1. KPdPS4 (P42/mnm, tetragonal), at 300 kelvin: r2SCAN+rVV10 frequency below which phonons contribute 50% of κ_L 78 cm^-1, frequency below which phonons contribute 90% of κ_L 236 cm^-1
2. ordered Ga0.875Al0.125Sb (F-43m, cubic), at 600 kelvin: r2SCAN+rVV10 frequency below which phonons contribute 50% of κ_L 32 cm^-1, frequency below which phonons contribute 90% of κ_L 71 cm^-1
3. ZnMnGa4Se8 (C2), at 300 K: r2SCAN+rVV10 frequency below which phonons contribute 50% of κ_L 37 cm^-1, frequency below which phonons contribute 90% of κ_L 70 cm^-1
4. FePt3O8 (P63mc), at 600 K: r²SCAN frequency below which phonons contribute 50% of κ_L 56 cm^-1, frequency below which phonons contribute 90% of κ_L 141 cm^-1
5. ordered BeSn0.5Si0.5P2 (I-4, tetragonal), at 600 kelvin: r²SCAN frequency below which phonons contribute 50% of κ_L 60 cm^-1, frequency below which phonons contribute 90% of κ_L 176 cm^-1
6. Sc6IrO12 (R-3, rhombohedral), at 300 kelvin: r²SCAN frequency below which phonons contribute 50% of κ_L 69 cm^-1, frequency below which phonons contribute 90% of κ_L 225 cm^-1
7. ordered SrSe0.25S0.75 (C2/m, monoclinic), at 600 kelvin: r2SCAN+rVV10 frequency below which phonons contribute 50% of κ_L 60 cm^-1, frequency below which phonons contribute 90% of κ_L 122 cm^-1
8. β-nickelous oxalate, at 600 kelvin: r2SCAN+U frequency below which phonons contribute 50% of κ_L 88 cm^-1, frequency below which phonons contribute 90% of κ_L 219 cm^-1
9. Sm3GaO6 (Cmc21, orthorhombic), at 300 kelvin: r²SCAN frequency below which phonons contribute 50% of κ_L 51 cm^-1, frequency below which phonons contribute 90% of κ_L 136 cm^-1
10. chalcopyrite cadmium silicon diphosphide, at 600 kelvin: r²SCAN frequency below which phonons contribute 50% of κ_L 37 cm^-1, frequency below which phonons contribute 90% of κ_L 87 cm^-1
11. CaYCuTeS2 (Cmcm, orthorhombic), at 300 kelvin: r²SCAN frequency below which phonons contribute 50% of κ_L 46 cm^-1, frequency below which phonons contribute 90% of κ_L 112 cm^-1
12. BaZrSi2O7 (P21/c), at 300 K: r²SCAN frequency below which phonons contribute 50% of κ_L 47 cm^-1, frequency below which phonons contribute 90% of κ_L 170 cm^-1
13. NaSi2N3 (Cmc21, orthorhombic), at 300 kelvin: r²SCAN frequency below which phonons contribute 50% of κ_L 102 cm^-1, frequency below which phonons contribute 90% of κ_L 326 cm^-1
14. Ca6SnO8 (Fm-3m, cubic), at 300 kelvin: r²SCAN frequency below which phonons contribute 50% of κ_L 73 cm^-1, frequency below which phonons contribute 90% of κ_L 225 cm^-1
15. BaMn2FeSi2O9 (C2, monoclinic), at 300 kelvin: r2SCAN+U frequency below which phonons contribute 50% of κ_L 67 cm^-1, frequency below which phonons contribute 90% of κ_L 479 cm^-1
16. rocksaline MgMoN2, at 300 kelvin: r²SCAN frequency below which phonons contribute 50% of κ_L 168 cm^-1, frequency below which phonons contribute 90% of κ_L 273 cm^-1
17. LiSiON (Pca21, orthorhombic), at 300 kelvin: r²SCAN frequency below which phonons contribute 50% of κ_L 118 cm^-1, frequency below which phonons contribute 90% of κ_L 327 cm^-1
18. Rb2PtSe2 (Immm), at 300 K: r2SCAN+rVV10 frequency below which phonons contribute 50% of κ_L 41 cm^-1, frequency below which phonons contribute 90% of κ_L 93 cm^-1
19. AgGeF6 (P-1, triclinic), at 300 kelvin: r²SCAN frequency below which phonons contribute 50% of κ_L 46 cm^-1, frequency below which phonons contribute 90% of κ_L 211 cm^-1
20. W(PO4)F (C2/c, monoclinic), at 300 kelvin: r2SCAN+U frequency below which phonons contribute 50% of κ_L 60 cm^-1, frequency below which phonons contribute 90% of κ_L 234 cm^-1
21. MgNb2S4 (Pnnm, orthorhombic), at 600 kelvin: r²SCAN frequency below which phonons contribute 50% of κ_L 97 cm^-1, frequency below which phonons contribute 90% of κ_L 164 cm^-1
22. double perovskite La2NiPtO6, at 600 kelvin: r2SCAN+U frequency below which phonons contribute 50% of κ_L 52 cm^-1, frequency below which phonons contribute 90% of κ_L 152 cm^-1
23. ordered HgGeAs0.5P1.5 (C2, monoclinic), at 300 kelvin: r²SCAN frequency below which phonons contribute 50% of κ_L 26 cm^-1, frequency below which phonons contribute 90% of κ_L 118 cm^-1
24. Gd2OSeF2 (P63/m), at 600 K: r²SCAN frequency below which phonons contribute 50% of κ_L 50 cm^-1, frequency below which phonons contribute 90% of κ_L 135 cm^-1
25. Ge3TeSe2 (P3m1), at 600 K: r2SCAN+rVV10 frequency below which phonons contribute 50% of κ_L 54 cm^-1, frequency below which phonons contribute 90% of κ_L 120 cm^-1
26. murdochite-type Ni6MnO8 (Fm-3m, cubic), at 300 kelvin: r2SCAN+U frequency below which phonons contribute 50% of κ_L 65 cm^-1, frequency below which phonons contribute 90% of κ_L 179 cm^-1
27. SmAsO4 (I41/a), at 300 K: r²SCAN frequency below which phonons contribute 50% of κ_L 67 cm^-1, frequency below which phonons contribute 90% of κ_L 192 cm^-1
28. NiV2O6 (C2/m), at 600 K: r2SCAN+U frequency below which phonons contribute 50% of κ_L 100 cm^-1, frequency below which phonons contribute 90% of κ_L 719 cm^-1
29. pentaniobium trisilicide (I4/mcm, tetragonal), at 600 kelvin: r²SCAN frequency below which phonons contribute 50% of κ_L 98 cm^-1, frequency below which phonons contribute 90% of κ_L 175 cm^-1
30. CoSnTeO6 (P-31c, trigonal), at 300 kelvin: r2SCAN+U frequency below which phonons contribute 50% of κ_L 70 cm^-1, frequency below which phonons contribute 90% of κ_L 232 cm^-1
31. ordered Ba0.5Sr0.25Ca0.25Te (P2/m, monoclinic), at 300 kelvin: r2SCAN+rVV10 frequency below which phonons contribute 50% of κ_L 43 cm^-1, frequency below which phonons contribute 90% of κ_L 85 cm^-1
32. Mg6ZnVO8 (P4/mmm), at 600 K: r2SCAN+U frequency below which phonons contribute 50% of κ_L 77 cm^-1, frequency below which phonons contribute 90% of κ_L 313 cm^-1